Simulation summary

Within BEEF-vdW, on RPBE's structures, the (11-1) surface of CrNi4Li3O8 (No. 12) is found to have an adsorption energy of H by BEEF-vdW of -0.69 eV, an adsorption energy of O by BEEF-vdW of 0.53 eV and an adsorption energy of H less that of O by BEEF-vdW of -1.22 eV.
Sn2OF2 (No. 12) was studied in r2SCAN+rVV10, where its energy of formation equals -2.04 eV per atom.
Within DFT (r2SCAN), a neutral Cu vacancy in LaCuTeS (P21/c) is found to have a change of the net moment by a vacancy of 0.00 μB.
kesterite-type ZnCu2SiTe4 was studied in HSE06+D3, where its volume equals 25.5 Å³ per atom.
Within hybrid DFT (HSE06), Ba3PdSb2 (Pnma) is found to have a calculated band gap of 0.73 eV.
Within DFT (r2SCAN), Cu7MgSb8F48 (Fm-3m) is found to have a net moment of 0.00 μB per atom.
FePd23Sb12Te12 (R3) was studied in DFT (r2SCAN) (remark: the magnetic order is undecided), where its largest atomic moment equals 3.13 μB, its magnetisation equals 0.00 T, its size of the spin polarisation at Fermi level equals 0.00 % and its lead of parallel spins over the best other order equals -4 meV per magnetic atom.
Within DFT (r2SCAN), the (013) surface of CuIrHf (No. 74) is found to have a surface energy of 2.18 J/m².